| Compound | Space group | Theory | Result |
|---|---|---|---|
| BaNb2O3N | Pmm2 | r²SCAN | net magnetic moment μ 0.00 μ_B/atom |
| CsTi3Bi2Sb3 (cesium titanium bismuth antimonide) | No. 194 | r²SCAN+rVV10 | formation energy from the elements -0.49 eV per atom |
| NiIn2 | I4/mcm | r²SCAN | formation energy from the elements -0.14 eV per atom |
| Ba3AlP3 | Cmce | r²SCAN | formation energy from the elements -1.24 eV per atom |